Calculated properties

[r²SCAN] orthorhombic FeCoIr2 [Pmma]: enthalpy of formation = -0.07 eV/atom
[PBE] double perovskite La2MgRhO6: enthalpy of formation = -2.52 eV/atom